crystal & space group & case & method & remark & ¹⁷⁷Hf A-tensor eigenvalue of smallest magnitude [MHz] & ¹⁷⁷Hf principal hyperfine coupling constant (middle by magnitude) [MHz] & hafnium-177 hyperfine interaction tensor eigenvalue farthest from zero [MHz] \\
\hline
monoclinic HfO$_{2}$ & P2$_{1}$/c & nitrogen substitutional on oxygen adjacent to a niobium substitutional on hafnium, charge +1, spin 1/2, on the O site with 3 Hf at a mean 2.08 Å, about C1 symmetry, nucleus: Hf with 6 O at 2.04 to 2.24 Å and 1 N at 2.17 Å, 2.17 Å from the atom with the most spin & HSE06 hybrid DFT & hardly checked against measurements for such a metal; this charge is never the stable one; the isotropic part lacks core polarization & -15.8 & -18.4 & -19.8 \\